Calculations on SeS₃ (#1) with RPA@r2SCAN yield an alloy formation energy referenced to the C2221 phases of sulfur and selenium of 13.83 meV per atom.